Calculated properties

WSiC2(11-20) slab (R3m), film 6.2 angstroms in thickness
functional: WC
electron affinity: 4.6 eV

SnSi (I-4m2)
functional: DFT-PBE
volume: 22 Å³ per atom

Tl3AsS3 (R3m), point defect Se_As, on 1 of 4 sublattice sites
functional: MACE-MPA-0 (machine-learned potential)
substitution energy: 1.2 eV

ordered Mg0.5Cd0.5Te(11-20) slab (P3m1), film 9.3 angstroms in thickness
functional: DFT-PBE
surface energy: 0.2 J/m²

Y3ScO6 (R3)
functional: DFT-HSE06
calculated widest gap near the Fermi level: 6.178 eV
calculated gap between filled and empty levels: 6.178 eV

AlCu(11-20) slab (R-3m), film 7.0 angstroms in thickness
functional: DFT-PBE
mean distance to the nearest neighbour: 2.562 Å
distance between the film's outermost nuclei: 5.645 Å
shortest distance between two atoms: 2.498 Å

rock-salt ScN (Fm-3m), (001) surface, 11.3 Å film
functional: PBE0
calculated band gap: 1.7 eV
observed: bulk ScN (Fm-3m): band gap = 0.9 eV

YCl (R-3m), sheet, 3 layers
functional: PBE+D3(BJ)
density of states within about 0.2 eV of the Fermi level: 1.596 states/eV per atom